Crystal, Symmetry, Case, Theory, Remark, Strain energy (at 28% shear strain) [meV/atom], Strain energy (at 31.5% shear strain) [meV/atom], Strain energy (at 35% shear strain) [meV/atom], Strain energy (at 38.5% shear strain) [meV/atom], Strain energy (at 42% shear strain) [meV/atom]
cubic Mo, Im-3m, "in shear on (112) along [11-1], other stresses relaxed", r2SCAN meta-GGA, past the first instability in r2SCAN, 360.8, 433.1, 508.6, 585.8, 661.5